First-principles data

gaseous Zr(OtBu)2⁻, doublet, anion of: bis(tert-butoxo)zirconium by ωB97X-D3(BJ) → Zr-O distance (center to ligand) 1.980 Å, O-Zr-O angle 178 degrees
second transition state (TS2) in the mechanism by which HF cleaves the Zr–O bond of ZrF3-OZr(OH)3 (a cluster representing ZrO2) in water, 3 further explicit waters, etchant at 1 mol/L, a path on which the metal first binds the new group; at this point: Zr-O breaks by B3LYP-D4/C-PCM → Zr-O distance (bond to the leaving group) 3.216 Å, magnitude of the imaginary frequency 102 cm-1
the first transition state in the aqueous cleavage of the Zr-O bond of Zr(OH)3-OZr(OH)3 (a cluster model of ZrO2) by HCl, 3 further explicit waters, etchant at 1 mol/L, its parts already together, a path on which the metal first binds the new group; at this point: Zr-Cl forms by B3LYP-D4/C-PCM → Zr-O distance (bond to the leaving group) 2.134 Å, magnitude of the imaginary frequency 64 cm-1, Zr-Cl distance (forming bond) 3.336 Å, angle between the forming bond and the bond to the leaving group 77 degrees
second transition state in the aqueous cleavage of the Zr-O bond of Zr(OH)3-OSi(OH)3 (a cluster model of a silicate of Zr) by HCl, 3 further explicit waters, etchant at 1 mol/L, its parts already together, a path on which the metal first binds the new group; at this point: H transfer by B3LYP-D4/C-PCM → Zr-O distance (bond to the leaving group) 2.236 Å, magnitude of the imaginary frequency 594 cm-1
gaseous Zr(OiPr)3, name: triisopropoxozirconium by ωB97X-D3(BJ) → Zr-O distance (center to ligand) 1.933 Å, O-Zr-O angle 120 degrees
gaseous ZrOI2, name: diiodooxozirconium by ωB97X-D3(BJ) → Zr-O distance 1.715 Å, Zr-I distance (center to ligand) 2.704 Å, I-Zr-I angle 127 degrees, I-Zr-O angle 115 degrees
first transition state in ZrO2 etching by aqueous HF with H3O⁺, modeled as Zr-O bond breaking in the ZrF3-OZr(OH)3 cluster, 3 further explicit waters, etchant at 1 mol/L, its parts already together, a path on which the metal first binds the new group; at this point: Zr-F forms by B3LYP-D4/C-PCM → Zr-O distance (bond to the leaving group) 2.162 Å, magnitude of the imaginary frequency 125 cm-1, Zr-F distance (forming bond) 2.974 Å, angle between the forming bond and the bond to the leaving group 68 degrees
gaseous Zr(OtBu)⁻, triplet, anion of: (tert-butoxo)zirconium by ωB97X-D3(BJ) → Zr-O distance 1.960 Å
first TS in the Zr-O bond-breaking reaction of H2PO4⁻(aq) with the ZrO2 model cluster Zr(OH)3-OZr(OH)3, 3 further explicit waters, etchant at 1 mol/L, a path on which the metal first binds the new group; at this point: Zr-O forms by B3LYP-D4/C-PCM → Zr-O distance (bond to the leaving group) 1.984 Å, magnitude of the imaginary frequency 70 cm-1, Zr-O distance (forming bond) 3.164 Å, angle between the forming bond and the bond to the leaving group 70 degrees
second saddle point on the path by which F⁻ cleaves the Zr–O bond of the ZrO2 model compound ZrF3-OZr(OH)3 in water, 3 further explicit waters, etchant at 1 mol/L, a path on which the metal first binds the new group; at this point: Zr-O breaks by B3LYP-D4/C-PCM → Zr-O distance (bond to the leaving group) 3.239 Å, magnitude of the imaginary frequency 113 cm-1
first intermediate in the aqueous cleavage of the Zr-O bond of Zr(OH)3-OSi(OH)3 (a cluster model of a silicate of Zr) by H3PO4, 3 further explicit waters, etchant at 1 mol/L, a path on which the metal first binds the new group; at this point: with the bond whole and a new group other than water on the metal by B3LYP-D4/C-PCM → Zr-O distance (bond to the leaving group) 1.975 Å
gaseous Zr(O)H⁻, singlet, anion of: hydridooxozirconium by ωB97X-D3(BJ) → Zr-O distance 1.751 Å, Zr-H distance 1.923 Å, H-Zr-O angle 107 degrees
transition state of the gas-phase reaction Zr(N(CH3)2)4 + HOSiH2OSiH2OH → Zr(OSiH2OSiH2OH)(N(CH3)2)3 + HN(CH3)2, singlet path; path: proton relay through the neighboring OH; second reactant: a molecular model of a pair of neighbouring silanols; surface modeled: silica by ωB97X-D3(BJ) → Zr-O distance (forming bond) 2.43 Å, Zr-O Mayer bond order (forming bond) 0.25, H-N distance (forming bond) 1.46 Å, H-N Mayer bond order (forming bond) 0.30, H-O distance (forming bond) 1.86 Å, H-O Mayer bond order (forming bond) 0.11
the fourth transition state in the aqueous cleavage of the Zr-O bond of Zr(OH)3-OSi(OH)3 (a cluster model of a silicate of Zr) by HF2⁻, 3 further explicit waters, etchant at 1 mol/L, a path on which the metal first binds the new group; at this point: Zr-O breaks by B3LYP-D4/C-PCM → Zr-O distance (bond to the leaving group) 3.161 Å, magnitude of the imaginary frequency 48 cm-1
gaseous ZrOCl2⁺, doublet, cation of: dichlorooxozirconium by ωB97X-D3(BJ) → Zr-O distance 1.916 Å, Zr-Cl distance (center to ligand) 2.254 Å, Cl-Zr-Cl angle 115 degrees, Cl-Zr-O angle 108 degrees
fifth transition state in the aqueous cleavage of the Zr-O bond of Zr(OH)3-OZr(OH)3 (a cluster model of ZrO2) by HO2⁻ (keeping its O-O bond), 3 further explicit waters, etchant at 1 mol/L, a path on which the metal first binds the new group; at this point: Zr-O breaks by B3LYP-D4/C-PCM → Zr-O distance (bond to the leaving group) 3.104 Å, magnitude of the imaginary frequency 95 cm-1
the second transition state in the aqueous cleavage of the Zr-O bond of Zr(OH)3-OZr(OH)3 (a cluster model of ZrO2) by H3PO4, 3 further explicit waters, etchant at 1 mol/L, a path on which the metal first binds the new group; at this point: Zr-O forms by B3LYP-D4/C-PCM → Zr-O distance (bond to the leaving group) 2.000 Å, magnitude of the imaginary frequency 445 cm-1, Zr-O distance (forming bond) 2.893 Å, angle between the forming bond and the bond to the leaving group 80 degrees
Cu (copper) in Fm-3m, pair of substitutional zirconium (replacing copper) and interstitial oxygen atoms, 108-site supercell by r2SCAN → Zr-O distance (in the most stable configuration found) 1.97 Å
fourth transition state in the aqueous cleavage of the Zr-O bond of Zr(OH)3-OSi(OH)3 (a cluster model of a silicate of Zr) by H2O2 (keeping its O-O bond), 3 further explicit waters, etchant at 1 mol/L, a path on which the metal first binds the new group; at this point: Zr-O breaks by B3LYP-D4/C-PCM → Zr-O distance (bond to the leaving group) 3.049 Å, magnitude of the imaginary frequency 97 cm-1
gaseous ZrOCl⁺, singlet, cation of: chlorooxozirconium by ωB97X-D3(BJ) → Zr-O distance 1.681 Å, Zr-Cl distance 2.279 Å, Cl-Zr-O angle 108 degrees
gaseous Zr(OH)4, name: tetrahydroxozirconium by ωB97X-D3(BJ) → Zr-O distance (center to ligand) 1.934 Å, smallest O-Zr-O angle 109 degrees, largest O-Zr-O angle 110 degrees
second intermediate along the pathway by which H3PO4 breaks the Zr–O bond of Zr(OH)3-OZr(OH)3 (a cluster representing ZrO2) in water, 3 further explicit waters, etchant at 1 mol/L, a path on which the metal first binds the new group; at this point: with the bond whole and a new group other than water on the metal by B3LYP-D4/C-PCM → Zr-O distance (bond to the leaving group) 1.962 Å
third transition state in the aqueous cleavage of the Zr-O bond of Zr(OH)3-OZr(OH)3 (a cluster model of ZrO2) by two HF, 3 further explicit waters, etchant at 1 mol/L, its parts already together, a path on which the metal first binds the new group; at this point: 2 H transfers by B3LYP-D4/C-PCM → Zr-O distance (bond to the leaving group) 2.304 Å, magnitude of the imaginary frequency 666 cm-1
gaseous ZrO2, name: zirconium dioxide by ωB97X-D3(BJ) → Zr-O distance (center to ligand) 1.761 Å, O-Zr-O angle 110 degrees
gaseous ZrO⁺, doublet, cation of: zirconium monoxide by ωB97X-D3(BJ) → Zr-O distance 1.682 Å
second TS in the Zr-O bond-breaking reaction of the ZrO2 model cluster Zr(OH)3-OZr(OH)3 with H2PO4⁻(aq), 3 further explicit waters, etchant at 1 mol/L, a path on which the metal first binds the new group; at this point: H transfer by B3LYP-D4/C-PCM → Zr-O distance (bond to the leaving group) 2.028 Å, magnitude of the imaginary frequency 924 cm-1